Simulation summary

[r²SCAN on r²SCAN+rVV10 geometries] bare, unpassivated (-111) surface of the monoclinic polymorph of HfO2, surface O atom (bonded to 2 Hf, and to Si of the adsorbate; level with the adsorbate-free surface's top heavy atom) beside intact adsorbed SiF4, adsorbed at an areal density of 0.76/nm² (remark: at best metastable, as a reacted form is lower): ground-state QTAIM charge of O = -1.47 e, final-state Bader charge of O, including the core-hole charge = -0.85 e